[HSE06] AuAgSe2 (P2_1/c): computed energy band gap = 0.00 eV
[r²SCAN] Zn5Pd3Ba2 (Ibam): maximum ρλ over the transport axes = 22.8 ×10⁻¹⁶ Ω m²
[r²SCAN+U] MnOF (C2/m): hole effective mass along the b axis = 1.4 m_0, hole effective mass at 4° from the c axis = 2.3 m_0, hole effective mass at 4° from the normal to the bc plane = 6.1 m_0
[r²SCAN] Zn6PdHf2 (P-3m1): number of electrons in occupied 5d states per Hf atom = 3.6, centroid of the occupied Hf 5d PDOS (E_F = 0) = -1.96 eV, number of electrons in occupied 4d states per Pd atom = 9.4, centroid of the occupied Pd 4d PDOS (E_F = 0) = -3.65 eV, number of electrons in occupied 3d states per Zn atom = 9.9, centroid of the occupied Zn 3d PDOS (E_F = 0) = -7.59 eV
[r²SCAN] Mn2CrB4 (Immm): magnitude of C_Q(Mn) = 5.20 MHz, Mn NQR frequency ν_NQR (highest line) = 1.52 MHz
[r²SCAN+rVV10] BiAgRbCl6 (C2): electron effective mass at 9° from [101] = 15 m_0, effective mass of electrons along the crystallographic b axis = 17 m_0, electron effective mass at 11° from [10−1] = 39 m_0
[r²SCAN+rVV10] MgIn6Bi2 (C2/c): density of states at the Fermi level = 0.41 per eV per atom
[r²SCAN] PtCo5 (P-62m): number of electrons in occupied 3d states per Co atom = 7.7, centroid of the occupied Co 3d PDOS (E_F = 0) = -2.68 eV, number of electrons in occupied 5d states per Pt atom = 9.0, centroid of the occupied Pt 5d PDOS (E_F = 0) = -4.37 eV
[r²SCAN] Er3LaS6 (P2_1/m) (remark: 4f levels left out): dE_g/dP = -37.0 meV/GPa, computed hydrostatic deformation potential of the gap (dE_g/dlnV) = 2.89 eV, computed a_V (lowest direct gap) = 2.89 eV, bulk modulus B = 78.2 GPa
[r²SCAN+U] Cr2GaScO6 (R3): mean Bader atomic volume of scandium = 8.3 Å3, mean Bader atomic volume of gallium = 7.3 Å3, mean Bader atomic volume of chromium = 7.8 Å3, mean Bader atomic volume of oxygen = 11.8 Å3
[r²SCAN+rVV10 shifted to the HSE06 gap] RuKHCl6 (P-1): n (E ∥ b, λ = 589 nm) = 0.83, n (λ = 589 nm, E at 7° to a) = 2.22, index of refraction at 589 nm almost perpendicular to the ab-plane = 2.44
[r²SCAN] Nb3Ti3Ge2Si (P-62m): ΔE_f = -0.66 eV atom⁻¹
[r²SCAN] YMgPd4Al2 (R-3m): aluminum electric field gradient (V_zz) = 1.97 ×10²¹ V/m², asymmetry parameter η of the Al EFG tensor = 0.00, magnitude of C_Q(Al) = 6.99 MHz, Al NQR frequency ν_NQR (highest line) = 2.10 MHz
[r²SCAN] Ru2Ca4O9 (P2_1/c): dE_g/dP = -5.1 meV/GPa, computed hydrostatic deformation potential of the gap (dE_g/dlnV) = 0.73 eV, computed a_V (lowest direct gap) = 0.68 eV, logarithmic volume derivative of the magnetic moment = 0.33, bulk modulus B = 144 GPa
[r²SCAN+rVV10] C10H12ClN3O3S (Cc): effective mass of electrons along the crystallographic b axis = 6.4 m_0, electron effective mass at 6° from [10−1] = 9.3 m_0, electron effective mass at 18° from [101] = 24 m_0
[r²SCAN+rVV10] rock-salt CeAs: number of electrons in occupied 5d states per Ce atom = 2.0, number of electrons in occupied 4f states per Ce atom = 1.1, centroid of the occupied Ce 4f PDOS (E_F = 0) = -0.28 eV, number of electrons in occupied 4s states per As atom = 1.5, centroid of the occupied As 4s PDOS (E_F = 0) = -10.07 eV, number of electrons in occupied 4p states per As atom = 3.8
[r²SCAN] CrAgTeO6 (Cc): average spin moment per Ag atom including induced moments = 0.70 μB, average spin moment per Cr atom including induced moments = 1.88 μB
[r²SCAN] V2TlCl6 (C2/m): average spin moment per V atom including induced moments = 2.5 μB
[r²SCAN] Hf3CaRb2O8 (R3m): computed smallest direct band-gap energy E_g,dir = 4.56 eV, computed band-gap energy (incl. SOC) = 4.53 eV
[r²SCAN] Sn2Au2Ni (I4_1/amd): volume-normalized absorption cross section of a small nanosphere in water (400–700 nm) = 17 μm²/μm³, volume-normalized absorption cross section of a small nanosphere in water (700–1350 nm) = 3.2 μm²/μm³
[r²SCAN+rVV10] Al4SrSe7 (Pmn2_1): stiffness coefficient c44 = 11.7 GPa, stiffness coefficient c55 = 6.7 GPa, stiffness coefficient c66 = 5.8 GPa
[r²SCAN shifted to the HSE06 gap] VNaOF4 (P2_1/c): n_∞ = 1.63, high-frequency dielectric constant = 2.66, real part of the complex refractive index at 589 nm = 1.66, long-wavelength refractive-index anisotropy = 0.094, Δn at 589 nm = 0.101, Abbe number V_d = 34
[r²SCAN] Ga4ZnIr5 (P4/mmm): rigidity modulus = 95.4 GPa, Young's modulus (Y) = 253 GPa, Poisson's coefficient ν = 0.33, crystal density = 15.8 g/cm³, bulk modulus B = 245 GPa, universal elastic anisotropy (A_U) = 0.01
[r²SCAN] NiSrSi3 (I4mm): Sr 4d partial density of states at the Fermi level per eV per Sr atom = 0.15, Ni 3d partial density of states at the Fermi level per eV per Ni atom = 0.32, Si 3p partial density of states at the Fermi level per eV per Si atom = 0.26
[r²SCAN+U] PuLi2Na3O6 (C2/m): μ_0M_s = 0.086 T
[r²SCAN+rVV10] MnGaAlSe4 (I-4): selenium electric field gradient (V_zz) = -17.1 ×10²¹ V/m², asymmetry parameter η of the Se EFG tensor = 0.92
[r²SCAN] Pd2SrBaAs4 (Amm2): intensity reflection coefficient at 450 nm = 32 %, intensity reflection coefficient at 550 nm = 46 %, intensity reflection coefficient at 633 nm = 55 %, intensity reflection coefficient at 650 nm = 55 %
[r²SCAN+rVV10 shifted to the HSE06 gap] CuSrCs2Cl6 (I4/mmm): refractive index at 589 nm (E ⊥ c) = 1.78, refractive index at 589 nm for light polarized along c = 1.67
[r²SCAN] Mn2YSi (R3m): Y 4d partial density of states at the Fermi level per eV per Y atom = 0.37, Mn 3d partial density of states at the Fermi level per eV per Mn atom = 0.54, Si 3p partial density of states at the Fermi level per eV per Si atom = 0.096
[r²SCAN] Ir3MnY2 (P6_3/mmc): density of states at the Fermi energy including spin-orbit interaction = 0.66 per eV per atom, cohesive energy with SOC = 5.90 eV atom⁻¹
[r²SCAN] GaIr3Sc4 (P4/mmm): number of electrons in occupied 3d states per Sc atom = 1.9, centroid of the occupied Sc 3d PDOS (E_F = 0) = -2.81 eV, number of electrons in occupied 5d states per Ir atom = 8.0, centroid of the occupied Ir 5d PDOS (E_F = 0) = -3.13 eV, number of electrons in occupied 4s states per Ga atom = 1.3, centroid of the occupied Ga 4s PDOS (E_F = 0) = -6.97 eV
[r²SCAN] Sc6AsS5 (C2/m): VLT (10 nm film) = 81 %, width of the hyperbolic frequency range = 0.00 eV, average interband ε₂ between 800 and 2500 nm = 3.3